With GGA-PBEsol, we obtain for Ta on Co's site in CoSi (space group P213) (remark: it's magnetic in only some functionals) a μ_Ta of the defect atom (local, > 0 if aligned with the cell moment) of 0.00 μ_B.